Computed values

Sr4IrO6 in R-3c was studied in DFT (r2SCAN), where its calculated density equals 6.51 g/cc, its E_hull (compound itself excluded from the hull) equals -22 meV/atom and its E_coh equals 5.35 eV/atom. Within r2SCAN+U, trigonal CsTlW2O8 in P-3, no. 147 is found to have a calculated density of 5.75 g/cc and an E_hull (compound itself excluded from the hull) of 71 meV/atom. Within DFT (r2SCAN), monoclinic La6O8(O2) in C2/m, no. 12 is found to have a calculated density of 6.37 g/cc, an E_hull (compound itself excluded from the hull) of 40 meV/atom and an E_coh of 6.69 eV/atom. Within r2SCAN+U, HgMnO3 in P-1 is found to have a calculated density of 8.42 g/cc and an E_hull (compound itself excluded from the hull) of 44 meV/atom. orthorhombic Ba2Ti3TaAs4O2 in Cmmm, no. 65 was studied in DFT (PBEsol), where its calculated density equals 6.57 g/cc, its E_hull (compound itself excluded from the hull) equals 47 meV/atom and its DOS at the Fermi level equals 0.58 per eV per atom. Within DFT (r2SCAN), monoclinic silicon(IV) sulfide in C2, no. 5 is found to have a calculated density of 1.58 g/cc and an E_coh of 4.24 eV/atom. Measurements on SiS2 (Ibam) find a density of 2 g/cm³ and a cohesive energy of 4.21 eV per atom (heats of formation). Within r2SCAN+rVV10, Zn3(OH)2Se2 in Fdd2 is found to have a calculated density of 4.76 g/cc, an E_hull (compound itself excluded from the hull) of 92 meV/atom and an E_coh of 3.32 eV/atom. W9Tc11Zn3Si37 in P4mm was studied in DFT (r2SCAN), where its calculated density equals 8.36 g/cc, its E_hull (compound itself excluded from the hull) equals 38 meV/atom and its DOS at the Fermi level equals 0.20 per eV per atom. orthorhombic Cs6Ag3Ta2SbTe12 in Fddd, no. 70 was studied in r2SCAN+rVV10, where its calculated density equals 5.43 g/cc, its E_hull (compound itself excluded from the hull) equals 7 meV/atom and its E_coh equals 3.38 eV/atom. Within r2SCAN+rVV10, orthorhombic CaNiSi2 in Cmcm, no. 63 is found to have a calculated density of 3.89 g/cc, an E_hull (compound itself excluded from the hull) of -12 meV/atom, an E_coh of 4.81 eV/atom and a DOS at the Fermi level of 0.39 per eV per atom. Within DFT (r2SCAN), tetragonal Cu5Zn4Si in I4/mmm, no. 139 is found to have a calculated density of 7.97 g/cc, an E_hull (compound itself excluded from the hull) of 65 meV/atom, an E_coh of 3.04 eV/atom and a DOS at the Fermi level of 0.23 per eV per atom. Y3Zr2Sn2Sb in I4/mmm was studied in DFT (r2SCAN), where its calculated density equals 6.11 g/cc, its E_hull (compound itself excluded from the hull) equals 17 meV/atom, its E_coh equals 4.96 eV/atom and its DOS at the Fermi level equals 0.54 per eV per atom. FeAl3Sb4 in P-4m2 was studied in DFT (r2SCAN), where its calculated density equals 4.48 g/cc, its E_hull (compound itself excluded from the hull) equals 145 meV/atom and its E_coh equals 3.27 eV/atom. trigonal Ga5As3Te3 in P31m, no. 157 was studied in DFT (r2SCAN), where its calculated density equals 5.42 g/cc, its E_hull (compound itself excluded from the hull) equals 55 meV/atom and its E_coh equals 3.07 eV/atom. Within DFT (r2SCAN), trigonal Sc3TlB5 in P-3m1, no. 164 is found to have a calculated density of 5.88 g/cc, an E_hull (compound itself excluded from the hull) of 51 meV/atom, an E_coh of 5.75 eV/atom and a DOS at the Fermi level of 0.40 per eV per atom. rhombohedral Ca3VO4 in R-3m, no. 166 was studied in r2SCAN+U, where its calculated density equals 3.86 g/cc and its E_hull (compound itself excluded from the hull) equals 24 meV/atom. triclinic AuHf7O16 in P1, no. 1 was studied in DFT (r2SCAN), where its calculated density equals 10.54 g/cc and its E_coh equals 7.15 eV/atom. WFeGe in F-43m was studied in r2SCAN+rVV10, where its calculated density equals 11.97 g/cc, its E_hull (compound itself excluded from the hull) equals 75 meV/atom and its E_coh equals 5.76 eV/atom. Within DFT (r2SCAN), monoclinic Ba24LaO25 in C2, no. 5 is found to have a calculated density of 5.83 g/cc, an E_hull (compound itself excluded from the hull) of 66 meV/atom and an E_coh of 5.19 eV/atom. Within vdW-DF-cx, r-BS in R-3m is found to have a calculated density of 2.62 g/cc and an E_hull (compound itself excluded from the hull) of -79 meV/atom. tetragonal ScWO4Cl in P4/nmm, no. 129 was studied in DFT (r2SCAN), where its calculated density equals 4.34 g/cc, its E_hull (compound itself excluded from the hull) equals -6 meV/atom and its E_coh equals 6.26 eV/atom. trigonal Sc11Hg4B20 in P-3m1, no. 164 was studied in DFT (r2SCAN), where its calculated density equals 6.02 g/cc, its E_hull (compound itself excluded from the hull) equals 17 meV/atom, its E_coh equals 5.65 eV/atom and its DOS at the Fermi level equals 0.32 per eV per atom. triclinic NbSb31O48 in P1, no. 1 was studied in r2SCANh, where its calculated density equals 5.66 g/cc. Within DFT (r2SCAN), tetragonal BiMgNbO6 in P-421m, no. 113 is found to have a calculated density of 6.43 g/cc, an E_hull (compound itself excluded from the hull) of 51 meV/atom and an E_coh of 5.19 eV/atom.